formula, system, functional, remark, result
dissociation of adsorbed Al(Me-amd)Cl2 into adsorbed AlCl2 and adsorbed Me-amd on the Al/Ni-terminated (110) surface of NiAl, "Me-amd: N,N'-dimethylacetamidinate", rev-vdW-DF2, this method puts whole depositions too far uphill, reaction energy at infinite separation of the adsorbed species 0.39 eV
dissociation of adsorbed CH3C(CH)CH2 into adsorbed CH3C(CH)CH and H on Mo(321), -, optB88-vdW//rev-vdW-DF2, not checked against measurements, reaction energy at infinite separation of the adsorbed species -0.65 eV
clean W(110), "reaction HfCp(NMe2)3 → C11H22HfN3* + H* (by C-H scission; HfCp(NMe2)3 = (cyclopentadienyl)tris(dimethylamido)hafnium) at a full inhibitor layer of isopropanol (bound by iPrOH → C3H7O* + ½ H2; 4.0 per nm²), slab cell with a surface area of 1.48 nm²", rev-vdW-DF2//r2SCAN+rVV10, not checked against measurements, "reaction energy with the products still adsorbed, referenced to the separated reactants 0.90 eV"
reaction Ta(N(CH3)2)4(NH2)* + H* → Ta(N(CH3)2)3(NH2)* + HN(CH3)2* on N-terminated ε-TaN(10-11), -, optB88-vdW//rev-vdW-DF2, this method puts whole depositions too far uphill, reaction energy at infinite separation of the adsorbed species -1.47 eV
bare Ru(0001), "reaction Ti(NMe2)4 → Ti(NMe2)3* + NMe2* (Ti(NMe2)4 = tetrakis(dimethylamido)titanium), 1.01 nm² cell", optB88-vdW//r2SCAN+rVV10, not checked against measurements, "reaction energy with the products still adsorbed, referenced to the separated reactants -2.62 eV"
formation of cyclo[C(CH2)CCCHCH]* and H* from cyclo[C(CH2)CCHCHCH]* on the Sc/Si-terminated ScSi(010) slab (bulk axes c < a < b), -, rev-vdW-DF2, not checked against measurements, reaction energy at infinite separation of the adsorbed species 0.16 eV
"amorphous Al2O3 with 7.2 OH per nm², carrying the product of Mo(cht)(CO)3 → Mo(cht)(CO)2* + CO", "reaction Mo(cht)(CO)2* + H2 → Mo(cht)(CO)(H2)* + CO, slab cell with a surface area of 1.11 nm²", optB88-vdW//r2SCAN+rVV10, not checked against measurements; one patch of a glass that a learned potential made; the slab has a lower form, "reaction energy with the products still adsorbed, referenced to the separated reactants 1.07 eV; ΔEr for non-interacting reactants going to non-interacting products 1.37 eV; ΔE_des (gaseous product) 0.30 eV"
elementary step CH2NCH* → CHNCH* + H* at the Al/Ir-terminated (110) surface of IrAl, -, RPBE//rev-vdW-DF2, not checked against measurements, reaction energy at infinite separation of the adsorbed species -0.34 eV